[PBEsol] Si(001)-(2×1):H surface (termination intact outside the sites involved), band of the symmetric Si-H stretch of SiH3 bonded to Ge (one mode per cell) at the reacting site after the step SiH3CH3(g) → SiH3* + CH3* (at neighbouring atoms of two dimers in one row (bare Ge and bare Ge)), 2.4 nm² cell (remark: the product may have lower forms): ω_harm = 2127 cm-1
[r2SCAN+rVV10] α-cristobalite SiO2(101) with 4.9 single silanols per nm², band of the O-H stretch of OH bonded to Hf (the highest in wavenumber of 3 such; one mode per cell) at the reacting site before the step Hf-O-H* + SiCl4 → Hf-O-SiCl3* + HCl (earlier: HfCl4 binds at O-H and loses Cl as HCl, then H2O replaces the grafted group's Cl with OH, releasing HCl (three times)), 1.6 nm² cell (remark: such values missed their lab check in r2SCAN+rVV10): ω_harm = 3928 cm-1, fundamental frequency in the Morse oscillator model = 3743 cm-1, ω_harm (D in place of H) = 2864 cm-1
[PBEsol at r2SCAN's lattice] beta-silicon nitride, magnesium atom occupying a silicon lattice site, charge -1, Cs symmetry, local vibrational mode: the 2nd highest of 3, mostly of atoms other than the defect's Mg: harmonic vibrational wavenumber = 1173 cm-1
[HSE06 at r2SCAN's lattice] monoclinic hafnia in P2₁/c, silicon atom occupying a hafnium lattice site paired with a carbon atom occupying an oxygen lattice site, charge +3, at a 3-fold site of O, C1 symmetry, local vibrational mode: the 2nd highest of 2, mainly a stretch of O-C (remark: its lab check passed, but had no case like this): harmonic vibrational wavenumber = 1120 cm-1